* rhombohedral GaAl<sub>6</sub>P<sub>2</sub>As<sub>5</sub> (space group R3m), neutral vacancy on the arsenic sublattice (site 3 of 5), supercell size: 42 atoms, reference: pure elements: r2SCAN+D3(BJ) (remark: doubtful: it includes the strain energy of another functional's geometry) formation energy E<sub>f</sub> 4.6 eV
* tetragonal Ni<sub>9</sub>Si<sub>2</sub>Sb (space group P4/mmm), neutral antimony-on-nickel antisite defect (site 4 of 4), supercell size: 48 atoms, reference: pure elements: r²SCAN formation energy E<sub>f</sub> 3.1 eV
* monoclinic PtV<sub>2</sub>Se<sub>6</sub> (space group C2/m), neutral interstitial vanadium, supercell size: 27 atoms, reference: pure elements: rVV10 (remark: doubtful) formation energy E<sub>f</sub> -0.6 eV
* trigonal Au<sub>2</sub>Ag<sub>7</sub>InSn<sub>2</sub> (space group P3m1), neutral vacancy on the indium sublattice, supercell size: 48 atoms, reference: pure elements: r2SCAN+SOC (remark: doubtful: it includes the strain energy of another functional's geometry) formation energy E<sub>f</sub> 0.1 eV
* Sr4GeSeI2 (space group P2/m), neutral Se vacancy, 32-atom cell, from the pure elements: r²SCAN formation energy E<sub>f</sub> 5.0 eV
* monoclinic Li<sub>2</sub>MnZrSe<sub>4</sub> (space group P2/m), neutral zirconium-on-lithium antisite defect (site 1 of 2), supercell size: 32 atoms, reference: pure elements: r²SCAN (remark: not the ground state) formation energy E<sub>f</sub> 0.4 eV
* tetragonal MgIn<sub>2</sub> (space group I4/mmm), neutral vacancy on the magnesium sublattice, supercell size: 27 atoms, chemical potential limit: Mg-rich: GGA-PBEsol formation energy E<sub>f</sub> 0.5 eV
* tetragonal Mg<sub>9</sub>InSn<sub>2</sub> (space group P4/mmm), neutral indium-on-tin antisite defect, supercell size: 24 atoms, reference: pure elements: PET-MAD-S 1.6 (machine-learned potential) formation energy E<sub>f</sub> 0.1 eV
* GdH3 (space group P-3c1), neutral H vacancy (12-fold site), 24-atom cell, Gd-rich: r²SCAN (remark: doubtful: it includes the strain energy of another functional's geometry) formation energy E<sub>f</sub> 0.0 eV
* cubic BaSrAl<sub>4</sub> (space group F-43m), neutral strontium-on-barium antisite defect, supercell size: 24 atoms, reference: pure elements: PET-MAD-S 1.6 (machine-learned potential) formation energy E<sub>f</sub> -0.2 eV
* Mg5Rh4In (space group P4/mmm), neutral Mg vacancy (site 1 of 3), 40-atom cell, from the pure elements: GGA-PBEsol formation energy E<sub>f</sub> 3.6 eV
* orthorhombic CaMg<sub>2</sub>MnSe<sub>4</sub> (space group Fmmm), neutral vacancy on the manganese sublattice, supercell size: 32 atoms, reference: pure elements: LAK (remark: doubtful: it includes the strain energy of another functional's geometry) formation energy E<sub>f</sub> 2.9 eV